Calculated properties

Compound & Case & Method & Remark & ¹⁷O quadrupolar coupling constant C_Q [MHz] \\
\hline
low-density amorphous InGaZnO4 (5.24 g/cm³) & O atom (bonded to 1 In and 2 Ga; to 1 In, 2 Ga and 1 Zn without the defect; 3.62 Å from the defect) at an O vacancy holding one H (charge +1; as H on metal; the missing O was bonded to 2 In and 2 Zn; nearest metals Zn at 1.7 Å, In at 2.3 Å, Zn at 2.4 Å, In at 2.8 Å and Zn at 4.3 Å) & HSE06 on r²SCAN geometries & such values missed their lab check; a learned potential made the glass; includes a lasting rearrangement of the glass & 4.07 \\